- unsupported 5-cation-layer (111) slab cleaved from ferroelectric o-ZrO₂ (Pca21), polar axis c, with 4 × (O added as a peroxide) on each face per 46 Å² cell: PBEsol on r2SCAN+rVV10 geometries (remark: not checked against measurements) vacuum level at the polarization's positive face minus that at its negative face -0.96 eV
- a free-standing (011) film of 8 cation layers cut from polar orthorhombic (Pca21) HfO2, polar axis c, with 3 × (O replaced by 2 F) on each face per 37 Å² cell: PBEsol on r2SCAN+rVV10 geometries (remark: not checked against measurements) vacuum level at the polarization's positive face minus that at its negative face -0.56 eV
- unsupported 8-cation-layer (101) slab cleaved from ferroelectric o-Hf₀.₅Zr₀.₅O₂ (Pca21), polar axis c, Hf and Zr in alternate planes, with 3 × (O replaced by 2 F) on each face per 37 Å² cell: r2SCAN+rVV10 (remark: not checked against measurements; it may have no barrier to the lower form; only metastable) vacuum level at the polarization's positive face minus that at its negative face -1.36 eV